According to r2SCAN molecular dynamics, a primary knock-on carbon atom in SiC (silicon carbide) (space group P6$_3$mc) (4H stacking, struck atom on one of the non-equivalent sites with 4 Si first neighbours, 0 K cell of 192 atoms, knock-on direction [0.59 -1 0.41 -0.04], tilted 34° from the vector to a bonded neighbour, C atom 3.0 Å ahead along the recoil line and 0.4 Å off it, individual trajectory with 29.7 eV initial kinetic energy) has a potential energy increase ΔU with respect to the ideal lattice after 2.58 fs of 4.42 eV, a potential energy increase ΔU with respect to the ideal lattice after 3.63 fs of 8.41 eV, a potential energy increase ΔU with respect to the ideal lattice after 4.73 fs of 11.60 eV, a potential energy increase ΔU with respect to the ideal lattice after 7.24 fs of 9.88 eV, a potential energy increase ΔU with respect to the ideal lattice after 10.75 fs of 11.71 eV and a potential energy increase ΔU with respect to the ideal lattice after 16.13 fs of 18.39 eV.
According to r2SCAN, a primary knock-on aluminum atom in AlN (aluminum nitride) (space group P6$_3$mc) (wurtzite, coordinated by 4 N, 192-atom supercell at 0 K, recoil direction about 3° from [11-20] and 33° from the direction to a bonded neighbor, impact parameter 0.2 Å with the Al atom 3.1 Å ahead, single trajectory at a recoil energy of 61.6 eV) (remark: not checked against measurements) has a trajectory maximum of E$_{pot}$ − E$_{pot}$(perfect crystal) of 45.10 eV.
At the HSE06 on r2SCAN geometries level, a primary knock-on nitrogen atom in Si$_3$N$_4$ (silicon nitride) (single run in a 182-atom β-Si$_3$N$_4$ supercell at 0 K, primary knock-on atom on a threefold axis with 3 Si nearest neighbours, launched with 32.6 eV roughly 3° off [11-20], 22° from head-on with one of them, on a line missing the N atom 4.8 Å ahead by 0.2 Å) (remark: not checked against measurements) shows a trajectory maximum of E$_{pot}$ − E$_{pot}$(perfect crystal) of 26.81 eV.
According to HSE06 on r2SCAN geometries, a recoiling Ge atom in Ge (space group Fd-3m) (bonded to 4 Ge, 144-atom cell at 0 K, kicked along [-1 -0.48 0.9], 16° from pointing at a bonded neighbour, on a line that passes 0.7 Å from the Ge atom 2.4 Å ahead, one trajectory after a recoil of 13.1 eV) (remark: not checked against measurements) has a trajectory maximum of E$_{pot}$ − E$_{pot}$(perfect crystal) of 11.74 eV.
At the PBEsol on r2SCAN geometries level, a primary knock-on silicon atom in SiO$_2$ (silica) (α-quartz type, PKA coordinated by 4 O, 180-atom supercell, 0 K, recoil direction [0.5 0.5 -1 -0.51], 36° from the direction to a bonded neighbor, impact parameter 0.7 Å with the O atom 3.4 Å ahead, PKA energy 39.1 eV, single trajectory) (remark: not checked against measurements) shows a trajectory maximum of E$_{pot}$ − E$_{pot}$(perfect crystal) of 27.52 eV.
According to HSE06 on r2SCAN geometries, a primary knock-on oxygen atom in Al$_2$O$_3$ (alumina) (corundum lattice, 190-atom box at 0 K, 35.7 eV transferred to an atom with 4 bonds to Al, knocking it away from a bond partner roughly 3° off their bond line, 45° from heading straight at a bonded atom, inclined 60° to the c-axis, O atom 4.5 Å ahead lying 1.0 Å off the initial line of flight, single simulation) (remark: not checked against measurements) has a trajectory maximum of E$_{pot}$ − E$_{pot}$(perfect crystal) of 25.70 eV.
At the HSE06 on r2SCAN geometries level, a primary knock-on carbon atom in C (carbon) (space group Fd-3m) (one simulation of a primary knock-on atom with 4 bonds to carbon, 0 K cell of 184 atoms, launched with 61.6 eV roughly 3° off [110] and 37° from head-on toward a bonded neighbor, launch line passing 0.1 Å from the carbon atom 2.5 Å ahead) (remark: not checked against measurements) shows a trajectory maximum of E$_{pot}$ − E$_{pot}$(perfect crystal) of 53.70 eV.
At the PBEsol on r2SCAN geometries level, a primary knock-on germanium atom in ordered Si$_{0.5}$Ge$_{0.5}$ (space group F-43m) (one simulation of a primary knock-on atom with 4 bonds to silicon, 0 K cell of 144 atoms, launched with 11.9 eV roughly 3° off [-1-1-1] and 3° from head-on toward a bonded neighbor, launch line passing 0.1 Å from the silicon atom 2.4 Å ahead) (remark: not checked against measurements) shows a trajectory maximum of E$_{pot}$ − E$_{pot}$(perfect crystal) of 8.06 eV.
At the r2SCAN molecular dynamics level, a primary knock-on silicon atom in Si (silicon) (space group Fd-3m) (144-atom simulation box at 0 K, one trajectory at recoil energy 14.3 eV, 4 bonded Si neighbours, knock-on along [-1 -0.48 0.9] at 16° to the direction towards one of them, Si atom 2.3 Å forward along the recoil axis and 0.7 Å off it) shows a potential energy increase ΔU with respect to the ideal lattice after 37.01 fs of 7.26 eV, a potential energy increase ΔU with respect to the ideal lattice after 54.6 fs of 10.55 eV and a potential energy increase ΔU with respect to the ideal lattice after 86.21 fs of 12.21 eV.
According to r2SCAN molecular dynamics, a primary knock-on oxygen atom in HfO$_2$ (hafnium oxide) (monoclinic baddeleyite structure, axes a < b < c, β = 99°, bonded to 4 Hf, 192-atom cell at 0 K, kicked along [-1 0.34 0.28], 20° from pointing at a bonded neighbour, on a line that passes 0.7 Å from the Hf atom 2.0 Å ahead, one trajectory after a recoil of 29.7 eV) (remark: the pseudopotentials are a few % off in the closest collision) has a potential energy increase ΔU with respect to the ideal lattice after 28.26 fs of 12.19 eV, a potential energy increase ΔU with respect to the ideal lattice after 42.46 fs of 16.88 eV, a potential energy increase ΔU with respect to the ideal lattice after 61.99 fs of 18.01 eV, a potential energy increase ΔU with respect to the ideal lattice after 92.83 fs of 18.09 eV, a potential energy increase ΔU with respect to the ideal lattice after 140.58 fs of 17.66 eV and a potential energy increase ΔU with respect to the ideal lattice after 210.61 fs of 16.63 eV.
According to r2SCAN, a recoiling Mg atom in MgO (space group Fm-3m) (bonded to 6 O, 184-atom cell at 0 K, kicked along [0.39 -0.47 -1], 32° from pointing at a bonded neighbour, on a line that passes 1.1 Å from the O atom 1.8 Å ahead, one trajectory after a recoil of 61.6 eV) (remark: not checked against measurements) has a trajectory maximum of E$_{pot}$ − E$_{pot}$(perfect crystal) of 44.43 eV.
According to r2SCAN molecular dynamics, a primary knock-on oxygen atom in Si$_2$N$_2$O (disilicon dinitride oxide) (sinoite lattice with c < b < a, 2-fold Si-coordinated site, cell size 200 atoms, temperature 0 K, [-0.25 0.08 -1] knock-on, 75° off the vector to a bonded neighbour, Si atom 4.8 Å ahead with a lateral offset of 0.5 Å, one simulation with 10.9 eV transferred to the struck atom) has a potential energy increase ΔU with respect to the ideal lattice after 28.46 fs of 8.89 eV, a potential energy increase ΔU with respect to the ideal lattice after 43.97 fs of 9.08 eV, a potential energy increase ΔU with respect to the ideal lattice after 61.51 fs of 9.10 eV, a potential energy increase ΔU with respect to the ideal lattice after 93.09 fs of 8.94 eV, a potential energy increase ΔU with respect to the ideal lattice after 138.7 fs of 8.75 eV and a potential energy increase ΔU with respect to the ideal lattice after 208.87 fs of 8.53 eV.